Computed values

Compound, System, Method, Remark, Result
amorphous 2:1:3 indium-gallium-zinc oxide, "O atom (of a hydroxyl; neighbours Ga at 1.94 Å (which has 4 O), Zn at 2.03 Å (4 O), Zn at 2.28 Å (5 O); H at 0.986 Å; 0.99 Å from the defect) at interstitial H (charge -1; as a hydroxyl; nearest metals Zn at 2.4 Å, Ga at 2.4 Å, Zn at 2.4 Å, Zn at 2.7 Å and Ga at 3.1 Å)", LAK ΔSCF on r2SCAN geometries, "a learned potential made the glass; it may ionize in a larger cell; metals trap two of the electrons, and in HSE06 such forms are almost never as stable as charge +1; without the cell's charged background, about 0.2 eV higher per unit of positive charge", core-level O 1s binding-energy shift (relative to its element's mean in the defect-free film) 2.00 eV
4H-SiC, "Ag dopant on a Si site, 4H polytype, hexagonal silicon site, q = -1, 2 unpaired spins, without phonon-carrier scattering, defect density 1e20 cm⁻³", HSE06 (partly with r2SCAN force constants) + T-matrix and Boltzmann transport, "the same calculation in r2SCAN missed its lab check on dopants that give free carriers; the defect's scattering is probably a little low; leaves out scattering by the defect's spin or reorientation; rough, as its electronic state depends on the k-points; the force constants are rough", mean phonon-defect scattering rate from the force-constant change alone (2 THz) 1.6 ns⁻¹; mean phonon-defect scattering rate from the force-constant change alone (3 THz) 10 ns⁻¹; mean phonon-defect scattering rate from the force-constant change alone (4 THz) 55 ns⁻¹; mean phonon-defect scattering rate from the force-constant change alone (6 THz) 340 ns⁻¹; mean phonon-defect scattering rate from the force-constant change alone (8 THz) 200 ns⁻¹; mean phonon-defect scattering rate from the force-constant change alone (12 THz) 150 ns⁻¹